Simulation summary

At the OFR2 level, tetragonal Ni5PbAs in No. 123 (with the lattice vectors of Ni5GeAs) shows a N(E) within ~0.2 eV of EF of 0.577 states/eV per atom.
According to HSE06, hexagonal MgHgZnSe3 in No. 186 (at a pressure of 6 GPa) has an electron band mass of 0.12 mₑ.
According to LDA, Sc3TeS2 in P-3m1 has a N(E) within ~0.4 eV of EF of 0.600 states/eV per atom.
At the CHGNet 0.3.0 (machine-learned potential) level, Sr2ZrPt3Sb4 in P-4m2 (+2.4% biaxial strain in the (001) plane) (remark: doubtful: it relaxed to a cell whose proportions differ from the given one's by over 8%) shows a volume per atom of 24.8 Å^3/atom.
At the SevenNet-0 (machine-learned potential) level, hexagonal Zr5Ta in No. 189 shows a heat of formation of 0.08 eV per atom.
According to rev-vdW-DF2, trigonal TaW3SSe7 in No. 156 has a N(E) within ~0.4 eV of EF of 0.222 states/eV per atom.
At the PET-OMat-S (machine-learned potential) level, orthorhombic Pb3STe2 in No. 71 (biaxially strained by +3% in the (010) plane) shows a volume per atom of 34.3 Å^3/atom.
According to PBEsol+DMFT, SrNiS3 in P63/mmc has a calculated energy gap of 0.00 eV.